Simulation summary

Task: estimate the PBE0 result for a neutral missing Na atom (next to 2 Cl and 4 H) in Na5HCl4 [#139] (30-atom supercell).
Answer: calculated occupied-unoccupied gap 3.485 eV, total spin magnetic moment of the cell 1 Bohr magnetons and max. atomic spin moment m_s 0.883 Bohr magnetons

Task: estimate the DFT (PBEsol) result for substitutional Ni on the In site in roquesite (CuInS2) (1 out of 10) (remark: doubtful: the moment doesn't fit the electron count, so bands are partly filled on this k-mesh).
Answer: calculated occupied-unoccupied gap 0.000 eV

Q: What does HSE06 hybrid DFT give for a neutral Y interstitial in Y6UO12 [R-3] (38-atom cell)?
A: The calculated occupied-unoccupied gap is 1.383 eV, the total spin magnetic moment of the cell is 3 Bohr magnetons and the max. atomic spin moment m_s is 1.449 Bohr magnetons.

Q: What does optB88-vdW give for substitutional Sb on the Sn site (next to 4 Ge) in ordered Sn0.25Ge0.625Si0.125 [#156] (25% Sb-doped)?
A: The calculated occupied-unoccupied gap is 0.000 eV.

Task: estimate the r2SCANh result for a neutral I-on-Cl antisite in ZrI2Cl [Amm2] (32-atom cell).
Answer: calculated occupied-unoccupied gap 0.847 eV

Task: estimate the HSE06 hybrid DFT result for a neutral missing Si atom (site 1 of 3) in ordered Si0.5Ge0.1Sn0.4 [#119] (30-atom supercell).
Answer: calculated occupied-unoccupied gap 0.000 eV

Q: What does HISS give for BaV3O8 [#11]?
A: The calculated occupied-unoccupied gap is 3.921 eV and the max. atomic spin moment m_s is 0.785 Bohr magnetons.

Task: estimate the SG4 result for AgCuHgGeS4 [#82].
Answer: calculated occupied-unoccupied gap 0.042 eV

Task: estimate the DFT (PBEsol) result for a neutral missing As atom (site 3 of 6) in In5GaAs6 [#156] (36-atom supercell).
Answer: calculated occupied-unoccupied gap 0.000 eV

Q: What does HSE06 hybrid DFT give for substitutional Se on the Nb site in Sr2AlNbO6 [#225] (1 out of 4)?
A: The calculated occupied-unoccupied gap is 1.041 eV, the total spin magnetic moment of the cell is 1 Bohr magnetons and the max. atomic spin moment m_s is 0.182 Bohr magnetons.

Task: estimate the HISS result for substitutional Cl on the Br site in a sheet of Cu2MoBr6 (1 out of 24).
Answer: calculated occupied-unoccupied gap 1.273 eV, total spin magnetic moment of the cell 8 Bohr magnetons and max. atomic spin moment m_s 1.685 Bohr magnetons

Task: estimate the HSE12 result for Te substituting for S (site 3 of 8) in Cd5Hg3S8 [P3m1] (1 in 24).
Answer: calculated occupied-unoccupied gap 1.302 eV

Task: estimate the HSE06 hybrid DFT result for Ge substituting for As (site 4 of 5) in In7GaAs5Sb3 [Pm] (1 in 10).
Answer: calculated occupied-unoccupied gap 0.000 eV

Q: What does SG4 give for substitutional Tl on the Pb site (site 2 of 3) in ordered PbSnSe0.75Te1.25 [#8] (25% Tl-doped)?
A: The calculated occupied-unoccupied gap is 0.000 eV.

Q: What does HSE06 hybrid DFT give for substitutional Sb on the P site in WZ InP (25% Sb-doped) (remark: doubtful: the k-mesh, or the interpolation on it, may be too coarse)?
A: The calculated occupied-unoccupied gap is 0.196 eV.

Task: estimate the DFT (PBEsol) result for a neutral missing Fe atom (site 3 of 3) in Li4NbFe3O12 [#3] (40-atom supercell) (remark: not the ground state).
Answer: calculated occupied-unoccupied gap 0.000 eV

Task: estimate the DD-r2SCANH result for Ga substituting for Cd (site 3 of 4) in Cd4Zn2SeTe5 [P1] (1 in 8).
Answer: calculated occupied-unoccupied gap 0.000 eV

Task: estimate the DFT (PBEsol) result for a neutral I interstitial in Cs2LiCrI6 [#164] (30-atom supercell).
Answer: calculated occupied-unoccupied gap 0.159 eV

Task: estimate the GW (G₀W₀@HSE06) result for CuSiO3 [#51] (remark: not the ground state).
Answer: calculated occupied-unoccupied gap 6.162 eV

Task: estimate the rMS-RPBEl result for Pb substituting for Sb (site 3 of 4) in Ge2Sb4SeTe7 [Pm] (1 in 8).
Answer: calculated occupied-unoccupied gap 0.000 eV

Task: estimate the HSE06 hybrid DFT result for substitutional Ni on the Ga site (site 2 of 6) in ordered Ga0.75Al0.25P0.75Sb0.25 [#156] (1 out of 18) (remark: doubtful: the moment doesn't fit the electron count, so bands are partly filled on this k-mesh).
Answer: calculated occupied-unoccupied gap 0.000 eV, total spin magnetic moment of the cell 2 Bohr magnetons and max. atomic spin moment m_s 0.944 Bohr magnetons

Task: estimate the DFT-LDA result for a neutral Al-on-P antisite (site 1 of 4) in Ga3AlP4 [P-1] (32-atom cell).
Answer: calculated occupied-unoccupied gap 0.000 eV

Q: What does r2SCAN meta-GGA give for a neutral N vacancy (6-fold site) in Ca3MnN3 [Cmcm] (56-atom cell)?
A: The calculated occupied-unoccupied gap is 0.000 eV.

Task: estimate the r2SCAN meta-GGA result for a neutral Sn antisite on the Te site (site 1 of 3) in ordered Sn0.8Ge0.2Te [#12] (30-atom supercell).
Answer: calculated occupied-unoccupied gap 0.000 eV

Task: estimate the DFT-LDA result for a neutral Hg antisite on the Zn site (site 2 of 3) in Hg3Zn3SeTe5 [#6] (24-atom supercell).
Answer: calculated occupied-unoccupied gap 0.000 eV

Task: estimate the r2SCAN+D4 result for Ga8N5P3 [P3m1].
Answer: calculated occupied-unoccupied gap 0.000 eV

Task: estimate the r2SCAN meta-GGA result for a neutral missing Se atom in Pb2SnSe2Te [#164] (24-atom supercell).
Answer: calculated occupied-unoccupied gap 0.088 eV

Q: What does N12 give for Mn2CoAl [#216]?
A: The calculated occupied-unoccupied gap is 0.000 eV.

Task: estimate the r2SCAN+SOC result for substitutional Ga on the Cu site in stannite Cu2HgGeS4 [#121] (1 out of 10).
Answer: calculated occupied-unoccupied gap 0.000 eV

Q: What does TPSSh give for V substituting for Si in Cu2SiS3 [Cmc21] (1 in 6)?
A: The calculated occupied-unoccupied gap is 0.910 eV, the total spin magnetic moment of the cell is 1 Bohr magnetons and the max. atomic spin moment m_s is 1.159 Bohr magnetons.

Q: What does DD-RSH-CAM give for a neutral Mg interstitial in Mg6NiO8 [#225] (30-atom supercell)?
A: The calculated occupied-unoccupied gap is 3.278 eV, the total spin magnetic moment of the cell is 2 Bohr magnetons and the max. atomic spin moment m_s is 1.339 Bohr magnetons.

Q: What does DFT (PBEsol) give for substitutional Pb on the Co site in La2FeCoO6 [#148] (1 out of 4)?
A: The calculated occupied-unoccupied gap is 0.000 eV.